First-principles data

DD-PBE0 on HSE06 geometries run on alpha-aluminium oxide [R3̄c], pair made of Hf on the Al site and Mg on the Al site, charge +1, spin 1/2, about C1 symmetry, nucleus: Mg with 6 O at 1.89 to 2.36 Å, part of the defect, 2.36 Å from the atom with the most spin finished: quadrupole coupling eQVzz/h of ²⁵Mg = 11.0 MHz, net spin on the atom (in its Voronoi cell) = 0.005 electrons
HSE06 hybrid DFT run on MgO [Fm-3m], Pt on Mg's site, charge +1, spin 1/2, about D4h symmetry, nucleus: Mg with 6 O at 2.07 to 2.18 Å, 4.24 Å from the atom with the most spin, mean of 4 alike finished: quadrupole coupling eQVzz/h of ²⁵Mg = 4.47 MHz, field-gradient asymmetry η = 0.07, net spin on the atom (in its Voronoi cell) = 0.001 electrons
HSE06 hybrid DFT run on hafnium dioxide [Pca2₁], pair made of Mg on the Hf site and a vacancy on the O sublattice, charge -1, spin 1/2, on the O site with 3 Hf at a mean 2.10 Å, about C1 symmetry, nucleus: Mg with 6 O at 2.10 to 2.47 Å, part of the defect, 3.95 Å from the atom with the most spin (remark: the electron may be partly the host's own) finished: quadrupole coupling eQVzz/h of ²⁵Mg = -7.52 MHz, field-gradient asymmetry η = 0.64, net spin on the atom (in its Voronoi cell) = 0.128 electrons, net s spin on the atom (in its PAW sphere) = 0.005 electrons, net p spin on the atom (in its PAW sphere) = 0.005 electrons, net d spin on the atom (in its PAW sphere) = 0.002 electrons